Simulation summary

[rev-vdW-DF2] butanal adsorbed on W(110), with half a layer of O in threefold hollows (2×1), molecular adsorbate, areal density 0.88 nm⁻²: shortest bond from adsorbate O to surface W = 2.07 Å